| crystal | space group | system | theory | remark | result |
|---|---|---|---|---|---|
| H_i in low-density a-InGaZnO₄ (ρ = 5.24 g/cm³) | - | mean of the values at the individual sites | HISS + transition-state theory with r²SCAN prefactors | a learned potential made the glass; not checked against measurements; in r2SCAN it would probably ionise first at some sites | log10 of the lowest-barrier hop's rate per second (charge -1, H moves among the metals, at 100 °C) 2.6; log10 of the lowest-barrier hop's rate per second (charge -1, H moves among the metals, at 250 °C) 5.6; log10 of the lowest-barrier hop's rate per second (charge -1, H moves among the metals, at 400 °C) 7.2 |
| S segregated to the coincidence interface between Ir(111) and TiN(001) | - | interfacial solute density of one atom per 1.02 nm², 16:11 surface cells in coincidence at 4.3°, TiN side strained by 3.6% and 0.3% | RPBE | the same calculation in r2SCAN missed its lab check; an idealized interface, with no sites tried inside the TiN | Rice-Wang change in the work of separation per solute atom (negative if embrittling) (solute on the TiN fracture surface) -1.79 eV |
| NiAl(110) with 1.1 Cl per nm² on its terrace | - | etch step *AlCl + *Cl → AlCl2(g) (the Al is an adatom, and takes Cl from the terrace), surface unit cell of 0.92 nm² | r²SCAN+rVV10 | - | zero-point correction to the activation barrier -0.01 eV |
| YNiB₄ | I4/mmm | DFT-r2SCAN optimised crystal structure | r2SCAN meta-GGA | - | ballistic conductance per area (across the (001) plane) 0.330 ×10¹⁵ S/m²; ballistic conductance per area (across the (100) plane) 0.326 ×10¹⁵ S/m²; ballistic conductance per area (across the (110) plane) 0.320 ×10¹⁵ S/m²; ballistic conductance per area (across the (101) plane) 0.341 ×10¹⁵ S/m²; ballistic conductance per area (across the (111) plane) 0.333 ×10¹⁵ S/m² |
| reaction Ru(C6H6)(chd)* → Ru(chd)* + C6H6* on Ru(0001) precovered with 5.0 O per nm² | - | 1.59 nm² cell, chd: 1,3-cyclohexadiene | harmonic transition-state theory on RPBE//rev-vdW-DF2 | any barrier to entering the layer is left out; DFT didn't follow the whole path; the saddle is mainly another motion than the bond's breaking; may be too fast, as any rise to the separated fragments isn't counted | log10 of the reaction probability per collision from the gas (300 °C, if the layer doesn't block it) -24.3 |
| amorphous In-Ga-Zn oxide (In:Ga:Zn = 10:1:1) | - | O atom (bonded to 3 In at 2.07 to 2.26 Å), defect-free, quenched sample 1 | r2SCAN meta-GGA | such values missed their lab check; a learned potential made the glass | quadrupole coupling C_Q of ¹⁷O 2.39 MHz; field-gradient asymmetry η 0.63 |
| m-HfO₂ | - | N interstitial complexed with a H interstitial (Nᵢ–Hᵢ), charge -1, spin 1/2, about C1 symmetry, nucleus: Hf with 7 O at 2.05 to 2.33 Å and 1 N at 2.28 Å, 2.28 Å from the atom with the most spin | r²SCAN on HSE06 geometries | this charge is never the stable one | net spin on the atom (in its Voronoi cell) 0.007 electrons |
| Ru2Si | Pnma | interstitial Si | PBEsol + transition-state theory with r²SCAN vibrations | the same calculation in r2SCAN missed its lab check on diffusion in compounds; a lower path may exist | log10 of the defect's own diffusion coefficient in cm²/s at 300 °C (along b) -9.8 |